At the HSE level, the (02-21) facet of Rb3H6TeO6Cl3 in No. 167 (Rb (out of RbHO2) termination above H, O, HCl, RbCl, Cl (out of HCl) and RbHO2, from the bulk band edges) shows a valence band maximum below the vacuum level of 7.56 eV.
According to HSE, the (100) facet of orthorhombic Al2Mo3O12 (O termination above O and MoO, from the bulk band edges) has a valence band maximum below the vacuum level of 9.56 eV.
At the r2SCAN+rVV10 level, the (001) surface of PbSnTe2 in P4/mmm (ending in PbTe over SnTe, from the bulk band edges) shows a valence band maximum below the vacuum level of 3.62 eV.
According to HSE, the (11-1) surface of Ca2V2O7(O2) in C2/c (ending in Ca over 2 O, from the bulk band edges) has a valence band maximum below the vacuum level of 6.71 eV.
At the HSE level, the (110) surface of Ba2Ca2BiSbS in I4mm (ending in half a plane of Ca over Ba2BiSbS, from the bulk band edges) shows a valence band maximum below the vacuum level of 2.77 eV.
According to r2SCAN+rVV10, the (30-1) facet of CdZnSe2 in No. 8 (Cd2Zn2Se3 termination above Se, from the bulk band edges) has a valence band maximum below the vacuum level of 5.94 eV.
At the HSE level, the (001) facet of MoSbOF9 in No. 14 (half a layer of F termination above half a layer of F and O, from the bulk band edges) shows a valence band maximum below the vacuum level of 11.74 eV.
At the HSE level, the (103) facet of BaMnBiF in No. 129 (Ba termination above MnBiF, from the bulk band edges) shows a valence band maximum below the vacuum level of 3.65 eV.
According to HSE, the (110) surface of GaAl3Sb4 in P-43m (ending in GaAlSb2 over Al2Sb2, from the bulk band edges) has a valence band maximum below the vacuum level of 5.14 eV.
At the HSE level, the (110) facet of Cu2CdSiSe4 in No. 31 (CdSe termination above CuSe, from the bulk band edges) shows a valence band maximum below the vacuum level of 5.38 eV.
According to r²SCAN, the (101) facet of stannite-type Cu2ZnSnS4 (half a layer of Zn termination above S, from the bulk band edges) has a valence band maximum below the vacuum level of 5.09 eV. Experiment gives Cu2ZnSnS4 (I-4) an ionisation energy of 5.28 eV (single crystal, XPS).
According to HSE, the (01-12) facet of CoMoF6 in No. 148 (half a layer of F termination above 2 F and CoMo, from the bulk band edges) has a valence band maximum below the vacuum level of 7.76 eV.
At the HSE level, the (001) facet of ZnAl2S4 in No. 82 (half a layer of Al termination above 2 S, from the bulk band edges) shows a valence band maximum below the vacuum level of 8.68 eV.
At the r2SCAN+rVV10 level, the (110) facet of AgCuIn2Se4 in No. 82 (CuInSe2 termination above Se, from the bulk band edges) shows a valence band maximum below the vacuum level of 5.28 eV.
At the HSE level, the (110) facet of CuTaO3 in No. 12 (O termination above O and Cu, from the bulk band edges) shows a valence band maximum below the vacuum level of 6.74 eV.
According to r2SCAN+U, the (101) facet of Sn2MoO6 in No. 136 (O termination above Sn, O, O and Mo, from the bulk band edges) has a valence band maximum below the vacuum level of 5.26 eV.